Calculated properties

crystal; symmetry; system; method; remark; surface energy [J m⁻²]
Ba2NiWO6(100) surface; Fm-3m; -; r2SCAN+U; -; 1.2
Nb5W3; R-3m; (01-15) surface; r²SCAN; -; 2.8
KTlGeTe5(110) surface; I4/mcm; -; r2SCAN+rVV10; -; 0.3
NaPt4Ga2(221) surface; P4_2/mnm; -; r²SCAN; -; 1.3
VMo12Si23(120) surface; P1; -; r²SCAN; -; 2.0
Ti2FeCoSb2; R3m; (10-14) surface; r²SCAN; -; 1.8
Sr17Cu18CdP18(20-21) surface; P-3m1; -; r²SCAN; -; 1.0
Y2ThCo(001) surface; Pnma; -; r²SCAN; perhaps lowered by a distortion; 1.2
AgMg2GaS4(010) surface; Pmn2_1; -; r2SCAN+rVV10; -; 0.6
DyAuGe(0001) surface; P6_3mc; -; r²SCAN; -; 1.3
Sc3CuN(010) surface; Imma; -; r²SCAN; -; 1.5
Zr6O(110) surface; P222_1; -; r²SCAN; -; 1.8
TiNbTc2(311) surface; Fm-3m; -; r2SCAN+rVV10; -; 3.5
Sr8As5Te; I-4; (101) surface; r2SCAN+rVV10; -; 0.8
TmYPd; Pnma; (112) surface; r²SCAN; -; 1.2
Rh2As; Pnma; (001) surface; GGA-PBEsol; -; 1.7
GdCdIn2(110) surface; Cmcm; -; r²SCAN; -; 0.8
Y2Ru5Ga9; I4/mmm; (001) surface; r²SCAN; -; 1.6
YNiSi(101) surface; Pnma; no spin; r²SCAN; -; 1.1
Pb3Se4(0001) surface; R-3m; -; r2SCAN+rVV10; -; 0.2
W2OsB2(221) surface; Pnnm; -; r²SCAN; -; 2.5
Sr24Hf5SiO36(01-11) surface; P-3; -; r²SCAN; -; 0.9
Mg2HgCd2Se5(001) surface; I-4m2; -; r2SCAN+rVV10; -; 0.2
NbBe3(10-11) surface; R-3m; -; r²SCAN; -; 3.0
La3MgAlS7(20-21) surface; P6_3; -; r²SCAN; -; 0.7
Sr2NiTeO6(100) surface; P-1; -; r²SCAN; -; 1.2
Sc3InS(001) surface; Pnma; -; r2SCAN+rVV10; -; 1.3
IrBi2(010) surface; P2_1/c; -; r2SCAN+rVV10; -; 1.1
AgPd5S8; F-43m; (100) surface; r²SCAN; -; 0.6
N3S3F3(25-70) surface; R-3; -; r2SCAN+rVV10; -; 0.1
Mg16Ti7GeO32(001) surface; C2; -; r²SCAN; may be polar; 2.0
AgGaTeSe(22-3) surface; Cc; -; r2SCAN+rVV10; -; 0.5